Calculated properties

Within r²SCAN+rVV10, tricarbonyl(trimethylenemethane)ruthenium adsorbed on bare amorphous Al2O3 (1.11 nm² cell) (remark: one patch of a glass that a learned potential made; the adsorbed molecule has a nearly broken bond) is found to have a molecular adsorption energy (negative if bound) of -1.39 eV.